Computed values

NiPdTe₂Se₂ [P2/m, #10], m/n superlattice, m = 1, n = 1 by LDA (remark: doubtful: it includes the strain energy of another functional's geometry) -> ΔEf -0.32 eV/atom
W2S3Te [P3m1] by rev-vdW-DF2 -> ΔEf -0.68 eV/atom
ordered Cd₀.₅Zn₀.₅O [P-4m2, #115] by LDA -> ΔEf -1.44 eV/atom
InSe, sheet by r²SCAN (remark: doubtful: it includes the strain energy of another functional's geometry) -> ΔEf -0.67 eV/atom
ordered Ga₀.₅Al₀.₅Sb [Cm, #8] by PBE (remark: doubtful: it includes the strain energy of another functional's geometry) -> ΔEf -0.16 eV/atom
ordered W₀.₅Mo₀.₅S₂ [P-6m2, #187] by PBE (remark: doubtful: it includes the strain energy of another functional's geometry) -> ΔEf -0.83 eV/atom
ordered Mo₀.₅W₀.₅GeSi [P4mm, #99], m/n superlattice, m = 2, n = 2 by PBE (remark: doubtful: it includes the strain energy of another functional's geometry) -> ΔEf -0.16 eV/atom
Mn2Fe2Pt2CoNi [Pm], 1 + 1 superlattice by MACE-MPA-0 (machine-learned potential) -> ΔEf 0.01 eV/atom
WSTe, freestanding sheet by r²SCAN (remark: doubtful: it includes the strain energy of another functional's geometry) -> ΔEf -0.42 eV/atom
SnCsBrICl [P4/mmm, #123], m/n superlattice, m = 1, n = 1 by PBEsol -> ΔEf -1.28 eV/atom
RuCoO₃ [R3c, #161] by PBE (remark: not the ground state) -> ΔEf -0.81 eV/atom
Ge2NbSiC2Sn2 [P3m1], 2 + 2 superlattice by PBEsol -> ΔEf 0.55 eV/atom
NbWSeSTe2 [P3m1], 1 + 1 superlattice by r²SCAN+rVV10 (remark: doubtful: it includes the strain energy of another functional's geometry) -> ΔEf -0.57 eV/atom
tungsten disulfide, freestanding sheet by PBE+D3(BJ) -> ΔEf -0.86 eV/atom
VTiMo₂Si₄ [Pmm2, #25] by PBE (remark: doubtful: it includes the strain energy of another functional's geometry) -> ΔEf -0.31 eV/atom
LiBiTe2 [I41/amd] by PET-OMat-S (machine-learned potential) -> ΔEf -0.48 eV/atom
NaAgCl2 [P4/mmm], 3 + 3 superlattice by PBE (remark: doubtful: it includes the strain energy of another functional's geometry) -> ΔEf -1.32 eV/atom
VTiCN [P4/mmm, #123] by PET-OMat-S (machine-learned potential) -> ΔEf -1.01 eV/atom
Al₄NiRhRu₂ [Pmm2, #25] by PBEsol -> ΔEf -0.80 eV/atom
ordered YAuSn₀.₅Ge₀.₅ [P3m1, #156], m/n superlattice, m = 1, n = 1 by PET-OMat-S (machine-learned potential) -> ΔEf -0.83 eV/atom
Ga₃AsSb₂ [P3m1, #156] by PBE -> ΔEf -0.20 eV/atom
Co2AgCuSn4 [P2/m] by PBEsol -> ΔEf -0.04 eV/atom
Ta₂SiS₂, freestanding sheet by MACE-MPA-0 (machine-learned potential) (remark: doubtful: it includes the strain energy of another functional's geometry) -> ΔEf -0.63 eV/atom
Ti₂LaKO₆ [Pmm2, #25] by r²SCAN (remark: doubtful: it includes the strain energy of another functional's geometry) -> ΔEf -3.33 eV/atom
BaAsP [P6/mmm, #191], m/n superlattice, m = 2, n = 2 by SevenNet-l3i5 (machine-learned potential) -> ΔEf -0.64 eV/atom
AuCsO [Cmcm, #63] by PBEsol -> ΔEf -0.84 eV/atom
CdSiSeTe₂, freestanding sheet by MACE-MPA-0 (machine-learned potential) (remark: doubtful: it includes the strain energy of another functional's geometry) -> ΔEf -0.08 eV/atom
TaNbC2 [P321] by PBEsol -> ΔEf -0.13 eV/atom
tin disulfide, freestanding sheet by PBE+D3(BJ) -> ΔEf -0.47 eV/atom
ordered GaP₀.₅Sb₀.₂₅As₀.₂₅ [Cm, #8], m/n superlattice, m = 1, n = 1 by PBEsol -> ΔEf -0.25 eV/atom
ordered TiTa₀.₅Nb₀.₅CuRu [Pmm2, #25], m/n superlattice, m = 2, n = 2 by WC (remark: doubtful: it includes the strain energy of another functional's geometry) -> ΔEf -0.23 eV/atom
silicon diselenide [I-42d, #122] by revPBE (remark: doubtful: it includes the strain energy of another functional's geometry) -> ΔEf -0.39 eV/atom; vs experiment: SiSe2 (phase not stated): formation enthalpy -0.6136 eV/atom (single crystal, 298.15 K, fluorine combustion calorimetry)